| Compound | Symmetry | System | Functional | Remark | Result |
|---|---|---|---|---|---|
| RuAl₂ | #63 | - | optB88-vdW | - | formation enthalpy -0.59 eV/atom |
| YNiAlGa | #36 | - | r2SCAN meta-GGA | - | a-axis length 4.026 Å; b lattice parameter 10.27 Å; cell parameter along the c axis 6.740 Å; theoretical density 5.821 g/cm³; mean NN distance 2.545 Å |
| ordered La₂Ni₃RhSi₀.₅Ge₃.₅ | #121 | - | DFT (PBEsol) | - | bulk modulus K 131 GPa |
| SrAu₂Ga₂ | #129 | at 1 GPa | r2SCAN meta-GGA | - | DOS within ~0.2 eV of EF 0.418 states/eV per atom |
| TiPdNiAl | #187 | (10-10) plane strained biaxially by +2% | HSE06 hybrid DFT | doubtful: the differences between the cells may be largely numerical noise or rounding | DOS within ~0.2 eV of EF 0.484 states/eV per atom |
| ordered Mg₀.₇₅Zn₀.₂₅Sn₀.₅Si₀.₅O₃ | #1 | - | HSE06@PBE | - | theoretical electronic band gap 4.20 eV |
| ordered In₀.₈Al₀.₂P₀.₈Sb₀.₂ | #44 | - | MS0 | - | cell volume per atom 26.3 Å^3/atom |
| ordered SnZnSe₁.₇₅Te₀.₂₅ | #156 | lattice fixed to that of Hg₄Zn₄Se₇Te | r2SCAN meta-GGA | - | mean NN distance 2.559 Å; mean distance between the tin site and the 4 closest atoms 2.804 Å |
| ScAgGa | #187 | - | AM05 | - | R(589 nm) 48.18 %; index of refraction n for 589 nm light 2.221; imaginary part of the refractive index at 589 nm 2.602; index of refraction n for 193 nm light 1.091; imaginary part of the refractive index at 193 nm 2.009 |
| TaCo₃ | #139 | lattice fixed to that of TaIr₃ | MACE-MPA-0 (machine-learned potential) | - | bulk modulus K 74 GPa |
| C₄Cl₄S₃ | #2 | at 4.5 GPa | r2SCAN+D3(BJ) | - | a-axis length 6.955 Å; b lattice parameter 7.383 Å; cell parameter along the c axis 8.349 Å; theoretical density 2.542 g/cm³; mean NN distance 1.649 Å; shortest Cl nearest-neighbour distance 1.683 Å |
| BaSrCuP₂ | #36 | (001) plane strained biaxially by +2% | r2SCAN-L | - | DOS within ~0.2 eV of EF 0.621 states/eV per atom |
| ZrTiVN₃ | #164 | ordered, space group P-3m1, 33% unlike pairs | SevenNet-0 (machine-learned potential) | - | S-wave velocity of the polycrystalline material 3.552 km s⁻¹; Debye characteristic temperature from elastic data 547.4 K |
| Ba₂IrC₆ | #225 | - | DFT-LDA | - | DOS within ~0.2 eV of EF 0.959 states/eV per atom |
| Hf₃SnO₈ | #115 | - | HSE06 hybrid DFT | - | theoretical electronic band gap 4.20 eV |
| K₂InBiI₆ | #146 | - | DFT (PBEsol) | - | Debye characteristic temperature from elastic data 93.31 K |